{"formula": "NaLi3PtO4", "sg": "P1", "xc": "r2SCAN", "energy relative to the Cm ordering with 58% unlike pairs [meV atom⁻¹]": 77.79}